First-principles data

Within r2SCAN+U, monoclinic CrScCa2O6 in P21/c is found to have a ratio of bulk modulus to shear modulus of 1.92, a longitudinal wave velocity of 8.48 km/s, a shear wave velocity of 4.70 km/s, a Debye velocity of 5.23 km/s, a characteristic Debye temperature Θ of 694 K and an amorphous limit of the lattice thermal conductivity of 2.0 W/m·K. Within r2SCAN, triclinic Ga4Ba3O9 in P-1 is found to have a Ba 5p PDOS per atom integrated over occupied states of 5.9, a Ba 5p-band center vs. VBM (occupied states) of -10.20 eV, a Ga 4s PDOS per atom integrated over occupied states of 0.5, a Ga 4s-band center vs. VBM (occupied states) of -4.97 eV, a Ga 4p PDOS per atom integrated over occupied states of 0.8 and a Ga 4p-band center vs. VBM (occupied states) of -2.75 eV. Within r2SCAN, rhombohedral IrZnMg2O6 in R3 is found to have a ratio of bulk modulus to shear modulus of 2.63, a longitudinal wave velocity of 5.91 km/s, a shear wave velocity of 2.97 km/s, a Debye velocity of 3.33 km/s, a characteristic Debye temperature Θ of 452 K and an amorphous limit of the lattice thermal conductivity of 1.4 W/m·K. triclinic Mn5Li7O12 in P-1 was studied in r2SCAN+U, where its average volume per atom equals 8.7 Å3/atom. cubic InIrRhTi in F-43m was studied in r2SCAN, where its unscreened intraband plasma energy equals 3.08 eV, its lowest plasmon frequency equals 13.99 eV, its total solar absorptance of an opaque surface equals 49 %, its luminous transmittance T_lum for a 10 nm thin film equals 24 % and its mean imaginary part of the interband dielectric function from 800 to 2500 nm equals 25. Ta2W3Mo2 in R-3m was studied in r2SCAN, where its reflectance at 450 nm equals 53 %, its reflectance at 550 nm equals 56 %, its reflectance at 633 nm equals 59 % and its reflectance at 650 nm equals 60 %. monoclinic RbCm2F8 in C2/m was studied in r2SCAN, where its ΔHf (incl. SOC) equals -3.771 eV atom⁻¹ and its total DOS at the Fermi energy calculated with SOC equals 0.71 per eV per atom. Within HSE06, NaScCl4 in Pbcn is found to have a calculated minimum direct energy gap of 5.38 eV and a calculated electronic band gap Eg with SOC included of 5.31 eV. rhombohedral Sn4Ti6Y in R-3m was studied in r2SCAN, where its mean combined spin moment of each Ti atom and the polarization it induces equals 1.09 μ_B. monoclinic HfIn2I2Cl4 in C2/m was studied in r2SCAN+rVV10, where its mh* along b equals 0.30 m_0, its effective mass of holes at an angle of 19° to [101] equals 0.83 m_0 and its effective mass of holes at an angle of 12° to [10−1] equals 3.7 m_0. Within r2SCAN+U, monoclinic MoSrF7 in P21 is found to have an average electron effective mass of 47.00 m_0. Mg4HfNb3N8 in R-3m was studied in r2SCAN, where its reflectance at 450 nm equals 32 %, its reflectance at 550 nm equals 18 %, its reflectance at 633 nm equals 9 % and its reflectance at 650 nm equals 7 %.